Calculated properties

HSEsol gives Ni2CoSi3 [P21/m] a density of states within about 0.4 eV of the Fermi level of 0.150 states/eV per atom.
optB88-vdW predicts that Pt5SSe8Te [P3m1] has a density of states within about 0.4 eV of the Fermi level of 0.273 states/eV per atom.
OFR2 gives Hf9Ta2NbO3 [P-3m1] a density of states within about 0.4 eV of the Fermi level of 0.607 states/eV per atom.
r²SCAN gives CdPdGd [P-62m] a density of states within about 0.4 eV of the Fermi level of 0.637 states/eV per atom, a spin polarisation near the Fermi level of 10.84 % and a largest spin moment on one atom of 7.219 μB.
r²SCAN predicts that the neutral platinum vacancy (VPt) (site 1 of 4) in Pt4SSe5Te2 [P1] (24-atom supercell) has a density of states within about 0.4 eV of the Fermi level of 0.278 states/eV per atom.
GGA-PBEsol gives cadmium on the silver site (CdAg) (next to 6 Ag and 6 Co) in Ag3Co5 [P1] (1 out of 12) a density of states within about 0.4 eV of the Fermi level of 1.098 states/eV per atom, a spin polarisation near the Fermi level of -70.90 %, a net spin moment of the cell of 33.33 μB and a largest spin moment on one atom of 1.755 μB.
AM05 predicts that germanium on the antimony site (GeSb) (site 1 of 2) in In6NPSb4 [Pmm2] (1 out of 8) has a density of states within about 0.4 eV of the Fermi level of 0.197 states/eV per atom.
BLYP predicts that vanadium on the niobium site (next to 2 Mo, 4 Nb and 8 Ti) in Mo2Nb5Ti5 [C2/m] (x_V = 6.67%) has a density of states within about 0.4 eV of the Fermi level of 1.463 states/eV per atom.
DFT-LDA predicts that Mo substituting for V in AlB2-type VB2 [P6/mmm] (1 in 8) has a density of states within about 0.4 eV of the Fermi level of 0.378 states/eV per atom.
r²SCAN predicts that Ta3Ru4Al [P4/mmm] has a density of states within about 0.4 eV of the Fermi level of 0.529 states/eV per atom.
MS1 gives tin on the silicon site (SnSi) in Hf2Si [I4/mcm] (1 out of 8) a density of states within about 0.4 eV of the Fermi level of 0.447 states/eV per atom.
r2SCAN+SOC predicts that the neutral niobium vacancy (VNb) (site 2 of 2) in NbTaHfN3 [P3m1] (48-atom supercell) has a density of states within about 0.4 eV of the Fermi level of 0.299 states/eV per atom.